First-principles data

Compound & Symmetry & System & Method & Remark & Transition level (2+/0) above Ev [eV] & Transition level (2+/0) below Ec [eV] & Acceptor level (0/−) above Ev [eV] & Acceptor level (0/−) below Ec [eV] \\
\hline
indium aluminum phosphide InAl3P4 & P-43m & substitutional H impurity at the P site (H_P), alloy with ordered site occupancies & r2SCAN with HSE06 band edges & the host's gap may be too narrow & 0.98 & 1.42 & 2.11 & 0.30 \\